First-principles data

Compound	Symmetry	Theory	Magnetic moment [μ_B/atom]
Fr4Sb2S5	P2/c	r2SCAN+rVV10	0.00
VMoO5	Cc	r²SCAN	0.00
BaZnO2	P3221	HSE06	0.00
Mn2Cr3O8	C2/m	r2SCAN+U	1.23